Simulation summary

r2SCAN+rVV10 run on CsNaThCl₆ (P-31c) finished: EFG asymmetry parameter η at the Th site = 0.00, Th NQCC (absolute value) = 130 MHz, position of the highest-frequency peak in the thorium NQR spectrum = 39.1 MHz, main component Vzz of the EFG tensor at Cl = 2.53 ×10²¹ V/m², EFG asymmetry parameter η at the Cl site = 0.38, Cl NQCC (absolute value) = 5.00 MHz